gas-phase protolysis Ru(C2H5)Cp(CO)2 + CH3OH → Ru(CH3O)Cp(CO)2 + C2H6 by PW6B95-D3(BJ)//ωB97X-D3(BJ) (remark: the same calculation in ωB97M-V missed its lab check on activation energies; part of the path wasn't followed, so the barrier may be higher) => transition-state enthalpy at 298 K (relative to the separated reactants, singlet path, step 1 of 2) 157.4 kJ/mol
α-quartz germanium oxide (P3₁21), Hᵢ–F_O, charge 0 by r2SCAN (remark: such values missed their lab check) => initial-state Ge 2p binding-energy shift from the perfect crystal (one atom 3.9 Å from the defect's centre) -0.07 eV, initial-state O 1s binding-energy shift from the perfect crystal (one atom 3.9 Å from the defect's centre) 0.10 eV
oxidation of the Si–C bond in Si(OH)F₂-CH₃ (a cluster model of a low-k organosilicate dielectric) by aqueous H₂O₂, 3 further explicit waters, etchant at 1 mol/L, an alternative to the lowest path found, multistep oxidation by ωB97M-V/C-PCM//B3LYP-D4 (remark: this method missed its lab check) => Gibbs energy barrier at 25 °C (largest rise from the reactants or any minimum reached first) 151.8 kJ/mol
AlMo₃ (Pm3̄n), Cu_Al, rich limits set by the pure elements or spontaneous vacancies, ignoring other compounds by r2SCAN (remark: not checked against measurements) => solution energy (Mo-rich, Cu from bulk Cu) 0.45 eV, solution energy (Al-rich, Cu from bulk Cu) 1.47 eV
gas-phase SiHCl₃ activation by MoCl₄ through oxidative addition to yield MoH(SiCl₃)Cl₄ by PBE0-D3(BJ)//ωB97X-D3(BJ) (remark: the same calculation in ωB97M-V missed its lab check on transition metals' reaction enthalpies) => reaction enthalpy at 298 K 125.8 kJ/mol
beta-carborundum, Ag_Si, 3C polytype, charge -1, spin 1, about C3v symmetry, nucleus: C with 4 Si at 1.87 to 1.90 Å, 2.92 Å from the atom with the most spin, mean of 6 alike by PBEsol on HSE06 geometries => isotropic ¹³C hyperfine coupling a 8.08 MHz, axial ¹³C hyperfine coupling b (A∥ = a + 2b) 2.03 MHz, net spin on the atom (in its Voronoi cell) 0.038 electrons
initially unpassivated GaAs(110) with hydrogen adsorbed to an areal density of 8.9 atoms/nm², 1.35 nm² cell by HSE06//r2SCAN+rVV10 (remark: r2SCAN+rVV10 missed its lab check on level shifts) => highest occupied level of the slab's upper half (relative to vacuum) -5.19 eV, lowest unoccupied level of the slab's upper half (relative to vacuum) -3.06 eV
(0001) surface of AlN with an F : top-Al ratio of 3 : 4, reaction Al(OCH3)2* + F* + CH3OH(g) → Al(OCH3)3* + HF(g) at a top Al atom (originally bonded to 3 N and 3 F), 1.33 nm² cell by rev-vdW-DF2//r2SCAN+rVV10 (remark: not checked against measurements; a state may be metastable; the polar slab has an unscreened field) => reaction energy of the ligand's uptake 0.09 eV
clean rhodium (111) surface, ordered monolayer of the thiol C11H24S (R-SH → RS* + ½ H2, R = undecyl), 4.02 molecules per nm², 1 per cell by optB88-vdW on rev-vdW-DF2 geometries (remark: this kind of calculation missed its lab check; such changes were mostly too negative; noisy by about 0.05 eV) => change in work function on coating -1.56 eV
the reaction MoO2Br2* → MoO2Br* + Br* on Mo(110) precovered with 14.3 Zn per nm², 1.12 nm² cell by r2SCAN+rVV10//rev-vdW-DF2 (remark: the same calculation in rev-vdW-DF2 missed its lab check on clean surfaces' barriers) => activation barrier from the adsorbed reactant 0.01 eV, energy of the transition state relative to the gas-phase reactant -1.81 eV, energy of the transition state less that on the clean surface, both relative to the gas 3.94 eV
ZnInGaO₄ (IGZO) (R3m), Sr_Zn, ordered model, neutral by PBEsol (remark: its small supercell probably lowers the symmetry) => distance from Sr to O (the nearest O) 2.24 Å, stretching force constant between Sr and O (the nearest O) 8.3 eV/Å², distance from Sr to O (the 2nd to 4th nearest O) 2.30 Å, stretching force constant between Sr and O (the 2nd to 4th nearest O) 6.5 eV/Å², distance from Sr to O (the 5th nearest O) 2.51 Å, stretching force constant between Sr and O (the 5th nearest O) 1.8 eV/Å²
gaseous BMe2(CH2SiMe3), name: dimethyl(trimethylsilylmethyl)borane by ωB97M-V//ωB97X-D3(BJ) => change in the cation's energy on relaxing from the neutral's geometry -0.84 eV